Computed values

compound & system & theory & remark & result \\
\hline
the reaction IrCl3* + Si* → IrCl2* + SiCl* on Si-terminated IrSi(011) (axes b < a < c) & - & r²SCAN+rVV10//rev-vdW-DF2 & the same calculation in rev-vdW-DF2 missed its lab check; a bond is so stretched that an adsorbate may be little more than its pieces; the surface itself rearranges; a lower path, on which other bonds change too, may exist; the path may not begin at the reactant's pose & energy barrier measured from the isolated adsorbed reactants 0.46 eV \\
bare Ge(100), with buckled dimers (p(2×2)) & Si atom (in H2ISi; bonded to 2 H and I, and to Ge of the surface) of reacted SiH2I2 (split into H2ISi (on Ge) and I (on Ge)), coverage 0.78 per nm² & r²SCAN ΔSCF on r²SCAN+rVV10 geometries & not checked against measurements; other products may be lower & Si 2p3/2 core-level shift excluding final-state screening (vs. Si coordinated to 2 H and 2 I in SiH2I2 gas) -0.27 eV \\